Calculated properties

## β-gallium oxide, Be_Ga–S_O, in its lowest form at each charge
DFT-r2SCAN results
remark: not checked against measurements
P_min (q = +1, EF at VBM), lowest principal value of the elastic dipole tensor Pij (P > 0 for expansion): -7.7 eV
median eigenvalue of Pij for q = +1 and EF = Ev (positive = lattice expansion): 4.1 eV
P_max(q = +1, EF = E_VBM), largest eigenvalue of the elastic dipole tensor (positive = expansion): 12.0 eV

## clean α-Al2O3(0001) slab, surface O atom (bonded to 3 Al, and to Si of the adsorbate; 0.1 Å above the adsorbate-free surface's top heavy atom) beside intact adsorbed SiF2, coverage 0.73 per nm²
r2SCAN+rVV10 results
remark: partly dissociated, with a bond stretched by over 18%; at best metastable, as a reacted form is lower
minimum O–Al bond length: 1.81 Å
largest bonded O–Al distance: 2.22 Å
length of the O-Si bond to the adsorbed species: 1.77 Å